Computed values

TaNiAl2 in P4/mmm, (110) surface, 10.0 Å film
functional: HSE03+SOC
DOS near EF (about ±0.2 eV): 0.409 states/eV per atom

Ni2CuIn2, thin (11-20)-oriented layer, about 8 Å thick (on the ordered crystal's own axes), with Al for the outermost In
functional: DFT (PBEsol)
remark: doubtful
DOS near EF (about ±0.2 eV): 0.597 states/eV per atom

hexagonal NbAuAl in P-6m2, #187
functional: hybrid DFT (HSE06)
DOS near EF (about ±0.2 eV): 0.467 states/eV per atom
average Fermi velocity: 3.308 10⁵ m/s

MgScGa in Pnma, (100) surface, 13.0 Å film
functional: DFT (PBEsol)
DOS near EF (about ±0.2 eV): 0.597 states/eV per atom

tetragonal TiNbMoAl in P4mm, #99, (110) surface, 9.2 Å film
functional: v2-sregTM
DOS near EF (about ±0.2 eV): 0.844 states/eV per atom

tetragonal ordered YGa0.2Al0.8 in P4/mmm, #123, (101) surface, 10.5 Å film
functional: DFT (r2SCAN)
DOS near EF (about ±0.2 eV): 0.582 states/eV per atom

RhCu2In in I-4m2, (100) surface, 7.8 Å film
functional: hybrid DFT (HSE06)
remark: doubtful
DOS near EF (about ±0.2 eV): 0.394 states/eV per atom

hexagonal Y2CuAs2 in P6_3/mmc, #194, (11-20) surface, 4.1 Å film
functional: DFT-LDA
DOS near EF (about ±0.2 eV): 0.633 states/eV per atom

tetragonal Sc2Cu2Bi in P4/mbm, #127, (101) surface, 10.0 Å film
functional: hybrid DFT (HSE06)
DOS near EF (about ±0.2 eV): 0.356 states/eV per atom

Ag5Sn, thin (010)-oriented layer, about 9 Å thick ({110} on the underlying cubic axes), with Cu for the outermost Ag
functional: HISS
DOS near EF (about ±0.2 eV): 0.174 states/eV per atom

monoclinic TiCu3O4 in Cm, #8, (010) surface, 7.3 Å film
functional: HISS
DOS near EF (about ±0.2 eV): 0.270 states/eV per atom

monoclinic PdNi2Ge2 in Pm, #6
functional: DFT (r2SCAN)
DOS near EF (about ±0.2 eV): 0.433 states/eV per atom

rhombohedral Nb3WC4 in R-3m, #166
functional: HSE12
DOS near EF (about ±0.2 eV): 0.280 states/eV per atom

A15 Fe in Pm-3n, #223, (001) surface, 9.4 Å film
functional: DFT (r2SCAN)
DOS near EF (about ±0.2 eV): 0.750 states/eV per atom
spin polarization near the Fermi level: -59.92 %
maximum local spin moment: 3.093 Bohr magnetons

tetragonal La2SbTe3 in P4/nmm, #129, (100) surface, 11.1 Å film
functional: DFT-LDA
DOS near EF (about ±0.2 eV): 0.483 states/eV per atom

Y3Sc7, thin (100)-oriented layer, about 8 Å thick ({110} on the underlying cubic axes)
functional: LDA (VWN)
DOS near EF (about ±0.2 eV): 2.050 states/eV per atom